Computed values

* m-HfO$_2$, Ca$_{Hf}$-Ta$_{Hf}$ complex, in its lowest form at each charge: HSE (remark: not checked against measurements) (−1/−2) defect level above the top of the valence band 5.03 eV, pressure coefficient of the (-1/-2) charge transition level with respect to the valence band edge 16 meV/GPa, pressure coefficient of the (-1/-2) transition level relative to the conduction band, as depth below the CBM -16 meV/GPa